Simulation summary

[HSE06 hybrid DFT] Si vacancy near the relaxed Si0.75Ge0.25(001)/SiO2 interface, 7.9 Å into the Si0.75Ge0.25 from interface 1, at a site bonded to 1 Ge + 3 Si (remark: one site in one model; this method missed its lab check): isotropic hyperfine coupling constant A_iso of the 29Si nucleus with the most spin density, charge state +1 = -328.9 MHz